DFT results

Bi2 O1 S2 in No. 36 was studied in r2SCAN meta-GGA, where its unit-cell parameter a equals 3.924 angstrom, its b-axis lattice constant equals 15.40 angstrom and its length of lattice vector c equals 7.521 angstrom.
HfB2 in P-3m1 was studied in GGA-PBEsol, where its unit-cell parameter a equals 3.127 angstrom and its length of lattice vector c equals 3.448 angstrom.